First-principles data

compound	symmetry	case	method	remark	result	measured
MgHg2Pb2S5	Imm2	-	PET-OMAD-S (machine-learned potential)	-	E_f -0.47 eV atom⁻¹	-
germanium disulfide	Ibam	-	DD-r²SCANH	-	calculated band gap 3.78 eV	GeS2 (phase not stated): band gap 3.4 eV
tantalum arsenide	R3m	-	GGA-PBEsol	-	cell volume per atom 17.2 A^3/atom	-
Sc2NiGa	P4/mmm	-	MACE-MPA-0 (machine-learned potential)	-	softest optical mode frequency at q = 0 (negative if unstable) 92.88 1/cm	-
PtCuAsS2	Cmc21	-	HSE06 hybrid DFT	-	E_f -0.51 eV atom⁻¹	-
LuWN3	R3c	-	r2SCAN meta-GGA	-	electron effective mass m* 0.56 m₀	-
PoSe2	C2/m	-	rVV10	doubtful: it relaxed to a cell whose proportions differ from the given one's by over 8%	calculated smallest valence-to-conduction band gap at the same k-point 0.259 eV	-
Na4H2O2BrCl	Pm	uniaxially strained by -3% along [010], zero transverse strain	r2SCAN meta-GGA	-	softest optical mode frequency at q = 0 (negative if unstable) 66.59 1/cm	-
Si3GeC4	P-43m	-	PET-OMAD-S (machine-learned potential)	-	bulk modulus 204 GPa	-
CdCo2P2	I4/mmm	biaxial ε∥ = +1.5%, (100) plane	r2SCAN meta-GGA	-	calculated band gap 0.00 eV	-
YTa2Ni2	I4/mmm	-	HSE06 hybrid DFT	-	cell volume per atom 18.0 A^3/atom	-
Ag2GeTe3	Imm2	on the lattice of Ag2SiTe3	r2SCAN meta-GGA	-	near-Fermi-level density of states (DOS, window half-width ≈ 0.2 eV) 0.167 states/eV per atom	-